DFT (r2SCAN) predicts that NiRh2Ir3 (space group C2/c) has a total magnetic moment per atom of 0.23 μB per atom.
DFT (r2SCAN) gives Sr$_{2}$V$_{2}$O$_{7}$ (distrontium divanadate) (space group P$\bar{1}$) a density of states effective mass for electrons of 23 m_0, an effective conduction band density of states (300 K) of 2.7e+21 cm^-3, an energy difference between the first and second conduction bands of 0.09 eV, a hole effective mass m$_{p}$* of 4.8 m_0, a valence band DOS mass of 6.9 m_0 and a valence-band effective DOS at 300 K of 4.5e+20 cm^-3.
DFT (r2SCAN) gives BiRuTe (space group P2$_{1}$/c) a Bi-site V$_{zz}$ of 71.4 ×10²¹ V/m², an EFG asymmetry (Bi) of 0.33, an abs(C$_{Q}$) for Bi of 729 MHz, a max. NQR freq. (Bi) of 120 MHz, a Ru-site V$_{zz}$ of -5.23 ×10²¹ V/m² and an EFG asymmetry (Ru) of 0.29.
DFT (r2SCAN) predicts that Ti$_{3}$Ni$_{2}$Pt (space group P2/m) has a d ln M/d ln V of 1.90 and a B of 177 GPa.
DFT (r2SCAN) predicts that LaMgAg$_{2}$Al$_{2}$ (space group P$\bar{3}$m1) has a lightness in the CIE L*a*b* color space of 76, a CIE a* of -2, a CIE b* of -2 and a chroma (C*$_{ab}$) of 3.
r2SCAN shifted to the HSE06 gap predicts that Np2N2Se (space group P-3m1) has an ordinary-ray index of refraction at a wavelength of 589 nm of 5.45 and a refractive index n$_{c}$ at 589 nm of 3.56.
DFT (r2SCAN) gives Hf$_{7}$As$_{2}$P$_{2}$ (space group Imm2) a D(E$_{F}$) with spin-orbit interaction of 0.50 per eV per atom.
r2SCAN+rVV10 gives TlSrPuCl$_{6}$ (space group P$\bar{3}$1c) a total magnetic moment per atom of 0.56 μB per atom.
DFT (r2SCAN) gives YAgOS (space group Pcca) a number of electrons in occupied 3p states per S atom of 4.9 and a sulfur 3p band centre (filled states only, valence band top at zero) of -2.08 eV.
DFT (r2SCAN) predicts that YScAu$_{6}$ (space group Pmm2) has a computed energy gap of 0.00 eV.
DFT (r2SCAN) gives Fr3Ag2F6 (space group I4/mmm) a V/N of 22.0 Å3/atom.
DFT (r2SCAN) gives LaMg$_{5}$Ir$_{2}$ (space group Immm) a number of electrons in occupied 5d states per La atom of 2.4, an occupied La 5d band center relative to the Fermi level of -2.23 eV, a number of electrons in occupied 4f states per La atom of 0.2, an occupied La 4f band center relative to the Fermi level of -1.63 eV, a number of electrons in occupied 5d states per Ir atom of 8.7 and an occupied Ir 5d band center relative to the Fermi level of -2.34 eV.